First-principles data

Sn3Ge3Si2 (P3m1)
functional: r2SCAN
remark: doubtful: it includes the strain energy of another functional's geometry
formation energy: 0.10 eV/atom

Ni2CoRuSi8 (P2/m, no. 10), -3% (001) biaxial strain, out-of-plane dimension fixed
functional: LDA
remark: doubtful
energy relative to the unstrained cell: 33.61 meV/atom

stishovite (SiO2)
functional: PBEsol
remark: doubtful
energy relative to the P6222 structure: 53.66 meV/atom

NbNa2NO6 (R32, no. 155), at a pressure of 2.5 GPa
functional: PBEsol
lattice constant a: 5.437 Å
lattice constant c: 15.32 Å
density: 3.161 g/cm³
mean distance to the nearest neighbour: 1.664 Å
shortest distance from Na to its first shell of neighbours: 2.221 Å
longest distance from Na to its first shell of neighbours: 2.221 Å

ScBN2 (P3m1, no. 156)
functional: SevenNet-l3i5 (machine-learned potential)
formation energy: -0.81 eV/atom

ordered Mg0.5Hg0.5I2 (P-4m2, no. 115)
functional: r2SCAN+rVV10
mean electron effective mass: 0.37 m_e

rutile-type CaBr2, uniaxial [110] strain of +2%
functional: GW (G₀W₀@PBE)
theoretical smallest direct gap: 6.759 eV

Ru2CrLi (Fm-3m, no. 225), -0.5% isotropic strain within the (001) plane
functional: PET-MAD-S 1.6 (machine-learned potential)
remark: without LO-TO splitting
highest zone-center phonon frequency: 511 cm-1

VNbCB (R3m), +3% uniaxial strain along [0001]
functional: PET-MAD-S 1.6 (machine-learned potential)
volume: 10.8 Å³/atom

ordered Sn0.5Si0.5C (P-4m2, no. 115), uniaxial [100] strain of -0.8%
functional: PBE
theoretical band gap: 1.06 eV

NiO, nanosheet
functional: HSEsol
net magnetic moment: 0.00 μB/atom

AgNa3O (Pm-3m, no. 221)
functional: MACE-MPA-0 (machine-learned potential)
bulk modulus: 32 GPa